{"compound": "Ti3SiC2", "space_group": "P6_3/mmc", "system": "cadmium hopping between interstitial positions", "method": "PBEsol on r2SCAN geometries", "remark": "not checked against measurements", "in-plane migration barrier, (001) plane [eV]": 0.55, "solution energy at the highest saddle point, relative to bulk Cd [eV]": 2.91}
{"compound": "Si4O5N2/Si(001) stack", "system": "Si atom (bonded to 1 P at 2.29 Å and 3 Si at 2.32 to 2.34 Å; bonded to the added P; 2.3 Å into the Si from the interface) at a Si dangling bond (backed by three Si, a model of the Pb1 centre) with P in place of the Si (charge 0; 0.9 Å into the Si from the interface) in a stack", "method": "r2SCAN ΔSCF on HSE06 geometries", "remark": "atoms' shifts narrowly missed their lab check; one small model of the interface; the frozen core made Si's shifts 12% too large in test molecules", "change in the same atom's Si 2p binding energy on introducing the defect [eV]": 0.42}
{"compound": "bare monoclinic HfO2(-111)", "system": "surface Hf atom (bonded to 6 O, and to 2 F of the adsorbate; 0.8 Å below the adsorbate-free surface's top heavy atom) beside the adsorbed product of the step WF5* → WF4* + F* (earlier: WF6 dissociates at its bond to F), coverage 0.76 per nm²", "method": "HSE06 ΔSCF on r2SCAN+rVV10 geometries", "remark": "its lab check passed, but had no case like this; its calibration, in a metal, may not carry over; the product may have lower forms; less sure for a transition metal in a compound", "Hf 4f7/2 binding energy (referenced to the vacuum level of the adsorbate-free surface, calibrated to one measured line) [eV]": 22.05}
{"compound": "aqueous Si-Si bond cleavage of Si(OH)F-Si by water with H3PO4 assisting, ten-atom silicon cage capped with H, edge site, as on the (100) face (cluster model)", "system": "explicit solvation by 3 further H2O, 1 mol dm⁻³ etchant, by an associative mechanism", "method": "ωB97M-V/C-PCM//B3LYP-D4", "remark": "this method missed its lab check", "Gibbs free energy of association of the separated reactants into the reactant complex at 25 °C [kJ mol⁻¹]": 15.7, "free-energy difference at 25 °C (first intermediate, an adduct, minus separated reactants) [kJ mol⁻¹]": 102.0, "ΔG(separated reactants → TS2) for Si–Si bond cleavage at 25 °C [kJ mol⁻¹]": 92.8, "relative free energy of the bond-cleaved second intermediate bearing a new group on its center (25 °C, sum of isolated reactants set to zero) [kJ mol⁻¹]": 77.2, "G(TS3, H transfer) − G(isolated reactants) at 25 °C [kJ mol⁻¹]": 89.2, "free energy of the product complex with respect to the isolated reactants at 25 °C [kJ mol⁻¹]": -61.5}
{"compound": "CdF2(111)", "system": "ligand transfer F* + TiCl4 → Cl* + TiFCl3, which hands Cl to a top Cd atom (originally bonded to 7 F), 1.50 nm² cell", "method": "r2SCAN+rVV10", "zero-point correction to the activation barrier from the adsorbed state [eV]": 0.00, "zero-point energy correction to the transition-state energy, relative to the separated reactants [eV]": 0.03, "ZPE correction to E_ads before reaction [eV]": 0.04, "ZPVE correction to ΔE_rxn (separated products relative to separated reactants) [eV]": 0.01}
{"compound": "amorphous In-Ga-Zn oxide (In:Ga:Zn = 10:1:1)", "system": "O atom (bonded to 4 In; 2.75 Å from the defect) at an O vacancy (charge +2; the missing O was bonded to 4 In; nearest metals In at 2.2 Å, In at 2.4 Å, In at 2.7 Å, In at 2.8 Å and In at 3.5 Å)", "method": "LAK on r2SCAN geometries", "remark": "such values missed their lab check; a learned potential made the glass", "electric quadrupole coupling constant C_Q of the O-17 nucleus [MHz]": -0.96}
{"compound": "gaseous CdC13H31NP2Se2 in the saturated vapor over solid Cd2(C12H28NP2Se2)2(Me)2 (C12H28NP2Se2 has SMILES CC(C)P(=[Se])(N=P([Se-])(C(C)C)C(C)C)C(C)C)", "system": "molecular crystal, space group P-1, 1 formula unit per primitive cell", "method": "r2SCAN+rVV10//rev-vdW-DF2", "remark": "the same calculation in rev-vdW-DF2 missed its lab check on differences between like compounds; melting and decomposition are ignored", "equilibrium mole fraction at the temperature corresponding to a vapor pressure of 1 mmHg": 1}
{"compound": "ZB InP", "system": "In(P) defect, charge-state-specific ground-state geometry", "method": "DFT-HSE06", "remark": "the spin is unsure", "(+1/0) charge transition level above the VBM at -1.5% hydrostatic volume change [eV]": 0.710, "(+1/0) charge transition level above the VBM at +1.5% hydrostatic volume change [eV]": 0.730, "ε(+1/0) − E_VBM at -2% (001) biaxial strain, lowest-energy orientation [eV]": 0.516, "ε(+1/0) − E_VBM at +2% (001) biaxial strain, lowest-energy orientation [eV]": 0.565, "(+1/0) charge transition level above the VBM at -1% strain under uniaxial stress along [110], most favorable defect orientation [eV]": 0.648, "(+1/0) charge transition level above the VBM at +1% strain under uniaxial stress along [110], most favorable defect orientation [eV]": 0.653}
{"compound": "reaction Ni(tmeda)Cl2(g) + 6 SiH3Cl(g) → NiSi2(s) + tmeda(g) + 4 SiH2Cl2(g) + 5 H2(g)", "system": "tmeda: tetramethylethylenediamine", "method": "rev-vdW-DF2", "remark": "this method missed its lab check, putting depositions too far uphill", "reaction energy (electronic) [eV]": -2.62, "reaction Gibbs energy at 200 °C with all gaseous species at partial pressures of 1 bar [eV]": -4.47, "reaction Gibbs energy at 300 °C with all gaseous species at partial pressures of 1 bar [eV]": -4.80, "reaction Gibbs energy at 400 °C with all gaseous species at partial pressures of 1 bar [eV]": -5.14}
{"compound": "loss of one Cl atom from adsorbed MoO2Cl2 to the Mo(110) surface, leaving MoO2Cl* and Cl*, at a C2H5 precoverage of 3.6 per nm²", "system": "surface cell area 1.12 nm²", "method": "optB88-vdW//rev-vdW-DF2", "remark": "the same calculation in rev-vdW-DF2 missed its lab check on clean surfaces' barriers; the layer rearranges into a higher form than its reference, and a lower one may exist; it may split as it lands; no saddle, and the path may rise further", "energy of the highest point on the proposed path relative to the adsorbed reactant [eV]": 0.28}
{"compound": "amorphous oxide with a metal composition of In:Ga:Zn = 5:1:6", "system": "metal atom (of those within 4 Å) whose 1s level changes most at an O vacancy (charge +2)", "method": "DFT-r2SCAN", "remark": "such values missed their lab check, which had only other elements; a learned potential made the glass; some sites aren't minima in HSE06; some sites include a lasting rearrangement of the glass", "¹¹⁵In NMR quadrupolar coupling magnitude abs(C_Q), averaged over 14 In sites [MHz]": 288, "lowest absolute value of C_Q(¹¹⁵In) across 14 sites occupied by indium [MHz]": 73, "¹¹⁵In C_Q magnitude (max. of 14 In sites) [MHz]": 589, "¹¹⁵In C_Q magnitude std. dev. (1σ, 14 In sites) [MHz]": 127, "7-site mean of the magnitude of C_Q = eQV_zz/h for In-115 bound to 4 O [MHz]": 335, "6-site mean of the magnitude of C_Q = eQV_zz/h for In-115 bound to 5 O [MHz]": 241}
{"compound": "reaction of Si(OH)2F-OH with the H2PO4⁻ ion in water that breaks the Si-O bond", "system": "explicit solvation by 3 further H2O, 1 mol dm⁻³ etchant, by an associative mechanism", "method": "r2SCAN-D4/SMD//B3LYP-D4", "remark": "this method missed its lab check; the change with temperature is unreliable", "base-10 logarithm of the per-bond Eyring rate in s⁻¹ at 80 °C and an etchant concentration of 1 mol L⁻¹": 8.0, "base-10 logarithm of the per-bond Eyring rate in s⁻¹ at 160 °C and an etchant concentration of 1 mol L⁻¹": 7.2}
{"compound": "(-111) crystal plane of beta-phase ZrF4, as a surface", "system": "reaction ZrI2* + F* + SiI4(g) → ZrI3* + SiFI3(g) at a top Zr atom (originally bonded to 6 F), 1.80 nm² surface cell", "method": "r2SCAN+rVV10", "remark": "not checked against measurements", "ΔE of ligand uptake [eV]": 0.04}
{"compound": "O GB diffusion in fcc Ir (along the Σ7 (321)[-111] symmetric tilt GB)", "method": "DFT-PBEsol", "remark": "the same calculation in r2SCAN missed its lab check", "E_segr vs the solute in its ground-state site in bulk Ir (<0 = bound) [eV]": -1.32}
{"compound": "amorphous Ga-Zn oxide (Ga:Zn = 2:1)", "system": "Ga atom (neighbours O at 1.90, 1.95, 1.95 and 2.01 Å; H at 1.59 Å; nearest metal Ga at 2.92 Å; 1.59 Å from the defect) at interstitial H (charge -1; as H on metal; nearest metals Ga at 1.6 Å, Zn at 2.5 Å, Zn at 3.0 Å, Zn at 3.1 Å and Zn at 3.2 Å)", "method": "HSE06 on r2SCAN geometries", "remark": "such values missed their lab check; a learned potential made the glass; usually not the lowest form at this charge", "⁷¹Ga C_Q [MHz]": 16.9, "EFG asymmetry parameter η": 0.52}
{"compound": "(11-20)-oriented AlN surface, otherwise free of adsorbates", "system": "reaction NH3(g) + C2H5* → NH2* + C2H6(g) (exchange with a surface group; the molecule's H atom bonds to the surface group's C atom, and the rest of the molecule stays on the surface) at a surface Al atom, with H bonded to a neighboring N, cell area 1.07 nm²", "method": "rev-vdW-DF2//r2SCAN+rVV10", "remark": "not checked against measurements", "reactant adsorption energy (negative if bound) [eV]": -1.65, "reaction energy after byproduct desorption, relative to the separated reactants [eV]": -0.99}
{"compound": "amorphous oxide with a metal composition of In:Ga:Zn = 5:1:3", "system": "O atom (of a hydroxyl; neighbours Zn at 2.02 Å (which has 4 O), Zn at 2.03 Å (4 O), Zn at 2.08 Å (4 O); H at 0.997 Å; 1.0 Å from the defect) at interstitial H (charge +1; as a hydroxyl; nearest metals Zn at 2.3 Å, Zn at 2.4 Å, Zn at 2.6 Å, In at 2.8 Å and Zn at 3.0 Å)", "method": "r2SCAN with half a core hole", "remark": "such values missed their lab check; a learned potential made the glass", "ΔE_onset (O K-edge XAS, relative to the same atom without the defect) [eV]": 2.21, "O K-edge absorption centroid shift relative to the same atom without the defect [eV]": 1.45}
{"compound": "ZnO", "space_group": "P6_3mc", "system": "hexagonal wurtzite, stretched by the same strain along both axes in (0001), thickness unconstrained", "method": "DFT-r2SCAN", "εzz at εxx = εyy = 6.5% [%]": -9.2, "εzz at εxx = εyy = 7% [%]": -15.7, "εzz at εxx = εyy = 8% [%]": -16.7}
{"compound": "3C-SiC", "system": "(B(C) + B(C)) complex, 3C polytype, charge -1, spin 1/2, about C2v symmetry, nucleus: C with 4 Si at 1.88 to 1.91 Å, 3.11 Å from the atom with the most spin, mean of 2 alike", "method": "DD-PBE0 on HSE06 geometries", "A_iso(¹³C) [MHz]": 18.0, "anisotropic ¹³C HFC A_aniso (A∥ = A_iso + 2A_aniso) [MHz]": 5.02, "N↑ − N↓ in the atom's Voronoi cell [electrons]": 0.048}
{"compound": "clean InAs(001)-β2(2×4)", "system": "reaction H2O(g) → OH* + H* (dissociative adsorption) at the two atoms of one dimer (bare As and bare As), dimer of the uppermost layer, lateral cell area of 2.96 nm²", "method": "r2SCAN+rVV10", "new O-As bond length in the product [Å]": 1.82, "new H-As bond length in the product [Å]": 1.51}
{"compound": "Cl/Ti(0001)", "system": "lowest-energy site at a coverage of 1.9 Cl/nm²", "method": "rev-vdW-DF2", "remark": "magnetic, but relaxed without spin", "maximum displacement of the host atoms [Å]": 0.11, "E_strain(host) [eV]": 0.07}
{"compound": "crystalline SiO2 in the α-cristobalite form, (101) face, with 4.9 F atoms/nm²", "system": "ligand transfer F* + AlH(CH3)2 → H* + AlF(CH3)2, which hands H to a top Si atom (originally bonded to 3 O and 1 F), 1.63 nm² surface cell", "method": "transition-state theory on ωB97M-V//r2SCAN+rVV10 with a CCSD(T) cluster correction", "remark": "r2SCAN+rVV10 missed its lab check on barriers; a higher saddle may lie on the way", "log10(rate/s⁻¹) per free site, from the gas at 1 Torr and 150 °C": 2.8, "log10(rate/s⁻¹) per free site, from the gas at 1 Torr and 250 °C": 2.5, "log10(rate/s⁻¹) per free site, from the gas at 1 Torr and 350 °C": 2.3, "log10 k_ads→TS (s⁻¹) at 150 °C, adsorbed state as reactant": 9.0, "log10 k_ads→TS (s⁻¹) at 250 °C, adsorbed state as reactant": 9.6, "log10 k_ads→TS (s⁻¹) at 350 °C, adsorbed state as reactant": 10.0}
{"compound": "reaction of Si(OH)3-OH with the H2PO4⁻ ion in water that breaks the Si-O bond", "system": "explicit solvation by 3 further H2O, 1 mol dm⁻³ etchant, by an associative mechanism", "method": "r2SCAN-D4/SMD//B3LYP-D4", "remark": "this method missed its lab check", "free energy of the third transition state (Si-O bond breaking) with respect to the isolated reactants at 25 °C [kJ mol⁻¹]": 49.4}
{"compound": "Ta", "space_group": "P42/mnm", "system": "interstitial He, another low site, He next to 4 Ta, 1.88 Å from the nearest ideal Ta site", "method": "RPBE on rescaled r2SCAN geometries", "remark": "not checked against measurements", "E − E_ref (no ZPE, ref. = most stable site in r2SCAN, with He adjacent to 4 Ta) [eV]": 0.23}